{"formula": "hydroxylated tetragonal SrTiO3(001), SrO-ended, with 3.3 OH that bridge two Sr and 3.3 lattice OH per nm²", "case": "etch step *Sr + *OH + HF(g) + H2O(g) → *Sr-F + H2O(g) + H2O(g) (HF turning OH into H2O, with H2O as the proton's relay, with its F going to Sr), 1.21 nm² supercell", "xc": "r2SCAN+rVV10", "remark": "the surface is metastable, as it has a lower form", "length of the new Sr-F bond in the product [Å]": 2.46}